Computed values

Task: estimate the r²SCAN+rVV10 result for one Ne atom on free-standing monolayer 1T-HfS2 with one S vacancy in the upper face (at the transition state for permeation).
Answer: widening of the opening (mean in-plane move of the nearest Hf atoms away from the guest) 0.02 Å